DFT-r2SCAN gives Ho₅Pt₂Te₂ [Cmce] (remark: 4f levels left out) a calculated bandgap of 0.00 eV. DFT-r2SCAN predicts that MgRuO₄ [P2₁/c] has a calculated bandgap of 0.00 eV. r²SCAN+rVV10 gives Heusler Co₂NbAl a calculated bandgap of 0.00 eV. GW (G₀W₀@r²SCAN) predicts that B1 GaN (start: r²SCAN) has a calculated bandgap of 2.03 eV. When GaN (phase not stated) is measured, the band gap is 3.5 eV (300 K, direct, approximate). an optimally tuned hybrid with spin-orbit coupling predicts that HgBeTe₂ [I4̄2d] has a calculated bandgap of 1.74 eV. DFT-r2SCAN gives GdSi2 [I41/amd] a calculated bandgap of 0.00 eV. In experiments on GdSi2 (phase not stated), the band gap is 0 eV (metallic, no gap). DFT-HSE06 gives wurtzite-derived Mg₂SbN₃ a calculated bandgap of 2.73 eV. GW (G₀W₀@r²SCAN) gives brownmillerite Sr₂In₂O₅ [Ima2] (start: r²SCAN) a calculated bandgap of 2.91 eV.